gaseous Cr(CO)4(PMe3), name: tetracarbonyl(trimethylphosphine)chromium / ωB97X-D3(BJ) / Hirshfeld charge on the Cr atom: 0.21 e / least positive Hirshfeld charge on one carbonyl ligand: -0.16 e / most positive Hirshfeld charge on one carbonyl ligand: -0.09 e / Hirshfeld charge on the trimethylphosphine ligand: 0.25 e